Task: estimate the HSE result for an O vacancy close to the o-HfO2(100)/a-SiO2 heterointerface (at a depth of 3.0 Å inside the orthorhombic HfO2, measured from interface 2, with 4 Hf nearest neighbours) (remark: one site in one model).
Answer: net spin polarization N↑ − N↓ in charge state -1 1 μB, shortest Hf···Hf separation across the vacancy, charge state -1 3.35 angstrom and maximum Hirshfeld spin moment on a single atom (Hf), charge state -1 0.24 μB

Q: What does HSE give for missing O atom near the interface of amorphous La2O3 with amorphous SiO2 (at a depth of 4.1 Å in amorphous La2O3 from interface 1, 4-fold coordinated by La) (remark: one site in one model)?
A: The net spin polarization N↑ − N↓ in charge state +1 is 1 μB, the shortest La···La separation across the vacancy, charge state +1 is 4.00 angstrom and the maximum Hirshfeld spin moment on a single atom (La), charge state +1 is 0.26 μB.